Simulation summary

[r2SCAN meta-GGA] 0D caesium antimony iodide: density = 4.48 g/cm³, energy above competing phases = -38 meV/atom, cohesive energy = 2.36 eV/atom
[r2SCAN meta-GGA] CuAlCr₄S₈ [F4̄3m]: density = 3.76 g/cm³, energy above competing phases = -35 meV/atom, cohesive energy = 4.29 eV/atom
[r²SCAN+rVV10] MnP-type zirconium monotelluride [Pnma]: density = 7.42 g/cm³, energy above competing phases = 32 meV/atom, cohesive energy = 5.28 eV/atom, states at Fermi level = 0.37 per eV per atom
[r2SCAN meta-GGA] LaZnSbO [P4/nmm]: density = 6.62 g/cm³, energy above competing phases = -70 meV/atom, cohesive energy = 4.64 eV/atom
[r²SCAN+U] K₂NiO₂ [I4/mmm]: density = 2.85 g/cm³, energy above competing phases = -27 meV/atom
[r²SCAN+rVV10] NdSb₃Te₆ [P2₁/m]: density = 6.21 g/cm³, energy above competing phases = 28 meV/atom
[r2SCAN meta-GGA] MoSi2-type Ti₂Zn [I4/mmm]: density = 5.54 g/cm³, energy above competing phases = -4 meV/atom, cohesive energy = 3.78 eV/atom, states at Fermi level = 0.90 per eV per atom
[r²SCAN+rVV10] AlSiO₃ [P3̄1m]: density = 3.20 g/cm³, energy above competing phases = 88 meV/atom, cohesive energy = 6.40 eV/atom
[r²SCAN+U] SrNi₄O₈ [R3̄m]: density = 4.50 g/cm³, energy above competing phases = 38 meV/atom
[r2SCAN meta-GGA] PdCdSb [F4̄3m]: density = 8.61 g/cm³, energy above competing phases = -31 meV/atom, cohesive energy = 2.95 eV/atom, states at Fermi level = 0.34 per eV per atom
[r2SCAN meta-GGA] Hf₂Co₂Ni₅ [C2/m]: density = 11.28 g/cm³, energy above competing phases = 43 meV/atom, cohesive energy = 5.41 eV/atom, states at Fermi level = 0.64 per eV per atom
[r²SCAN+rVV10] In₂Te₂S [Imm2]: density = 5.25 g/cm³, energy above competing phases = 45 meV/atom, cohesive energy = 3.17 eV/atom
[r2SCAN meta-GGA] FeV2S4 [C2/m]: density = 4.08 g/cm³, energy above competing phases = 26 meV/atom, cohesive energy = 4.72 eV/atom, states at Fermi level = 0.12 per eV per atom
[r2SCAN meta-GGA] Mg₂AgCd₈ [P4/mmm]: density = 7.39 g/cm³, energy above competing phases = 25 meV/atom, cohesive energy = 1.39 eV/atom, states at Fermi level = 0.31 per eV per atom
[r²SCAN+rVV10] Nd₂NiSb₂ [P6₃mc]: density = 7.49 g/cm³, energy above competing phases = 39 meV/atom, states at Fermi level = 0.20 per eV per atom
[r2SCAN meta-GGA] Mg₅Ta₃N₈ [R3̄m]: density = 7.78 g/cm³, energy above competing phases = 36 meV/atom, cohesive energy = 5.72 eV/atom, states at Fermi level = 0.16 per eV per atom
[r2SCAN meta-GGA] ErMoB₄ [Pbam]: density = 8.15 g/cm³, energy above competing phases = -44 meV/atom
[r²SCAN+rVV10] KCuZnTe₂ [I4̄m2]: density = 5.30 g/cm³, energy above competing phases = 32 meV/atom, cohesive energy = 2.97 eV/atom [expt.: KCuZnTe2 (tetragonal, I4/mmm): density 5.172 g/cm³ (calculated from X-ray cell)]
[r2SCAN meta-GGA] CaCo₅P₃ [Cmcm]: density = 6.23 g/cm³, energy above competing phases = 31 meV/atom, cohesive energy = 4.60 eV/atom, states at Fermi level = 0.34 per eV per atom
[r2SCAN meta-GGA] CuCdAlS3 [Cm]: density = 4.05 g/cm³, energy above competing phases = 28 meV/atom, cohesive energy = 3.79 eV/atom
[r2SCAN meta-GGA] LuCoGa₅ [P4/mmm], without spin polarization: density = 8.46 g/cm³, cohesive energy = 3.75 eV/atom, states at Fermi level = 0.254 per eV per atom
[r2SCAN meta-GGA] Sr₂Ni₅Cu₁₂ [R3̄m]: density = 7.90 g/cm³, energy above competing phases = 28 meV/atom, cohesive energy = 3.89 eV/atom, states at Fermi level = 0.44 per eV per atom
[r2SCAN meta-GGA] HfP₂S₆ [Fdd2]: density = 2.88 g/cm³, energy above competing phases = -35 meV/atom, cohesive energy = 4.23 eV/atom
[r²SCAN+rVV10] LiPdGa₂ [Fm3̄m]: density = 7.46 g/cm³, energy above competing phases = 6 meV/atom, cohesive energy = 3.55 eV/atom, states at Fermi level = 0.20 per eV per atom